{"formula": "RhPtCu4", "sg": "P4/mmm, tetragonal", "xc": "rev-vdW-DF2", "DOS within ~0.2 eV of EF [states/eV per atom]": 0.774}
{"formula": "NbV3O10", "sg": "P1, triclinic", "xc": "HSE", "calculated band gap Eg [eV]": 3.00}
{"formula": "tetragonal BaWO4", "case": "(001) biaxial strain, ε = -3%", "xc": "GGA-PBEsol", "volume per atom [A^3/atom]": 16.0}
{"formula": "Heusler Co2MnGa", "sg": "Fm-3m, cubic", "case": "uniaxially strained by +4.5% along [111]", "xc": "WC", "DOS within ~0.2 eV of EF [states/eV per atom]": 0.618, "average vF [10⁵ m/s]": 1.893, "spin polarization near the Fermi level [%]": 67.99, "maximum spin magnetic moment on a single atom [Bohr magnetons]": 2.688, "observed": "unstrained Co2MnGa (L21, Fm-3m): ordered moment 3 μB (for Mn)"}
{"formula": "ordered Sn0.25Si0.125Ge0.625", "sg": "Cm, monoclinic", "xc": "r²SCAN", "theoretical density [g/cm^3]": 5.162, "mean NN distance [Å]": 2.499, "cell length a [Å]": 15.40, "lattice parameter b [Å]": 4.134, "cell length c [Å]": 7.170, "cell angle beta (conventional cell) [degrees]": 117.7}
{"formula": "LuCu4In", "sg": "F-43m", "case": "+2.4% biaxial strain in the (001) plane", "xc": "r²SCAN", "volume per atom [A^3/atom]": 15.4}
{"formula": "V5Ge", "sg": "Cmmm, orthorhombic", "case": "at a pressure of 15 GPa", "xc": "AM05", "DOS within ~0.2 eV of EF [states/eV per atom]": 0.867}
{"formula": "Mo3C2", "sg": "C2/m, monoclinic", "xc": "GGA-PBEsol", "bulk resistivity at room temperature [μΩ-cm]": 64.2, "observed": "Mo3C2 (phase not stated): resistivity 49 μΩ cm (298 K)"}